When the reaction O-H* + CoCp2 → O-Co(C5H5)* + CpH (CoCp2 = bis(cyclopentadienyl)cobalt) on amorphous SiO2 with 4.1×10¹⁴ OH/cm² (A = 1.45 nm² per cell) is calculated with HSE06-D3(BJ)//r2SCAN+rVV10 (remark: r2SCAN+rVV10 missed its lab check on barriers; a spin crossing wasn't calculated; one patch of a glass that a learned potential made; other bonds change too; the slab has a lower form), the transition-state energy relative to the adsorbed state is 1.12 eV and the E_TS relative to the separated reactants is 0.14 eV.
When an In atom (with a share of the trapped electrons; neighbours O at 2.04, 2.13 and 2.22 Å; nearest metal In at 2.78 Å; 2.87 Å from the defect) at interstitial H (charge -1; as a hydroxyl; nearest metals Zn at 2.3 Å, Zn at 2.6 Å, In at 2.9 Å, In at 3.0 Å and In at 3.3 Å) in InGaZnO4 (amorphous, low density, 5.24 g/cm³) is calculated with LAK on r2SCAN geometries (remark: such values missed their lab check, which had only other elements; a learned potential made the glass; metals trap two of the electrons, and in HSE06 such forms are almost never as stable as charge +1), the C_Q(¹¹⁵In) is -376 MHz and the asymmetry parameter η of the electric field gradient tensor is 0.83.
When initially bare monoclinic HfO2(-111), after adsorbing 10.7 HF per nm² (1.31 nm² cell) is calculated with r2SCAN+rVV10 (remark: a rebuilt layer, which a real surface needn't reach; from a provisional projection), the mean ICOHP in the starting surface of the hafnium–oxygen back bonds that remain intact, surface Hf subsequently bonded to 1 added F is -4.66 eV and the mean ICOHP per intact Hf–O back bond in the modified surface, surface Hf carrying 1 added F is -4.41 eV.
We ran rev-vdW-DF2 on the reaction cyclo[CH2CH2CH2CHCH]* → cyclo[CH2CH2CHCHCH]* + H* on Ru(10-11) (remark: not checked against measurements) and found that its surface reaction energy ΔE, each adsorbate in its own cell is -0.48 eV.
We ran LDA on r2SCAN+rVV10 geometries on the 180° domain wall on the (21-30) plane in wurtzite Zn0.833Mg0.167O (IDB* inversion domain boundary, kinks every 2½ unit cells, wall step by motion of these kinks, one realization of random disorder on 216 sites) (remark: not checked against measurements) and found that its domain wall formation energy (DWE) is 206 mJ/m².
We ran r2SCAN+rVV10 on AlMe3 adsorbed on chlorinated α-Al2O3(0001), with 5.1 terminal Cl and 5.1 bridging OH per nm² (molecular adsorption, coverage 0.73 nm⁻²) (remark: at best metastable, as a reacted form is lower in r2SCAN+rVV10) and found that its substrate deformation energy E_def,sub is 0.37 eV, its adsorbate contribution to the deformation energy is 0.15 eV, its interaction term of the adsorption energy, with adsorbate and surface in their deformed geometries is -1.06 eV and its non-local van der Waals contribution to the adsorption energy is -0.37 eV.
We ran HSE06 on a pair made of a vacant N site and a vacant Si site (Vac(N)–Vac(Si)) in β-N4Si3 (S = 1/2 center of charge 0 and roughly Cs symmetry, on the N site coordinated by 3 Si at 1.73 Å on average) and found that its total spin-up minus spin-down population of the N atoms is 0.98 electrons and its total spin-up minus spin-down population of the Si atoms is 0.02 electrons.